DFT results

zero-bias MIM junction of FE Hf0.5Zr0.5O2(001) (Pca2_1) with Pt(111) on both sides, 8-cation-plane slab with ordered cations, fcc Pt epitaxially strained to the slab, atomically abrupt contacts, no domain walls, zero of polarization at cubic fluorite by self-consistent HSE06 on r2SCAN+rVV10 geometries (remark: not checked against measurements; the electrode is strained by up to 5.7%; an electrode reconstructed; a hybrid is unreliable in the metal) → out-of-plane electric field in the film (negative if it opposes the polarization) 0.6 MV/cm
gaseous MnI(CO)3, name: tricarbonyliodomanganese by B2GP-PLYP-D3(BJ)//ωB97X-D3(BJ) (remark: not checked against measurements; a ground state's spin is unsure) → adiabatic ionization energy 7.66 eV